ordered NaAl0.5In0.5Si2O6 (space group C2, No. 5), Li_Na (site 2 of 2), site fraction 1/4
functional: AM05
calculated widest gap near the Fermi level: 4.125 eV
calculated gap between filled and empty levels: 4.125 eV